Computed values

orthorhombic AgSe2Tm (P2_12_12_1, no. 19), Tm on the Ag site, under the most favorable growth conditions for the defect by r²SCAN with HSE06 band edges (remark: further charges may be stable) => defect formation energy ΔHD,q (q = +2, EF = EV) 0.16 eV
hexagonal HfO9Si3Sr (P-6c2, no. 188), N on the O site, 6k site at (0.42, 0.29, 0.25), growth conditions most favorable to the defect by r²SCAN with HSE06 band edges (remark: further charges may be stable) => defect formation energy ΔHD,q (q = 0, EF = EV) 2.43 eV, defect formation energy ΔHD,q (q = -1, EF = EV) 5.12 eV
BeZnSi2P4 (I-4), Li on Zn's site, in the growth that favours it most by r²SCAN with HSE06 band edges => defect formation energy ΔHD,q (q = 0, EF = EV) 1.59 eV, defect formation energy ΔHD,q (q = -1, EF = EV) 1.66 eV
trigonal BaGaHSn (P3m1, no. 156), Ba self-interstitial, equilibrated with the crystal's decomposition phases by r²SCAN with HSE06 band edges (remark: further charges may be stable) => defect formation energy ΔHD,q (q = +2, EF = EV) 4.27 eV, defect formation energy ΔHD,q (q = +1, EF = EV) 5.07 eV
tetragonal BH4Na (P4_2/nmc, no. 137), H monovacancy, equilibrated with the crystal's decomposition phases by r²SCAN with HSE06 band edges => defect formation energy ΔHD,q (q = +1, EF = EV) -2.63 eV, defect formation energy ΔHD,q (q = 0, EF = EV) 1.39 eV
Ca3Cu2Zn2As4 (P-3m1), Dy on Ca's site, site 1a at 0 0 0, in the growth that favours it most by r²SCAN with HSE06 band edges => defect formation energy ΔHD,q (q = +1, EF = EV) 0.71 eV, defect formation energy ΔHD,q (q = 0, EF = EV) 1.31 eV
Na2Li(NH2)3 (P42/m), V on Li's site, in equilibrium with the phases into which the crystal would decompose by r²SCAN with HSE06 band edges (remark: further charges may be stable) => defect formation energy ΔHD,q (q = +4, EF = EV) -2.90 eV, defect formation energy ΔHD,q (q = +3, EF = EV) -3.58 eV, defect formation energy ΔHD,q (q = +2, EF = EV) -2.82 eV, defect formation energy ΔHD,q (q = +1, EF = EV) -0.16 eV, defect formation energy ΔHD,q (q = 0, EF = EV) 3.63 eV
monoclinic CCl2N2Sr2 (C2/m, no. 12), S on the Cl site, under the most favorable growth conditions for the defect by r²SCAN with HSE06 band edges => defect formation energy ΔHD,q (q = +1, EF = EV) 2.62 eV, defect formation energy ΔHD,q (q = 0, EF = EV) 2.90 eV, defect formation energy ΔHD,q (q = -1, EF = EV) 4.24 eV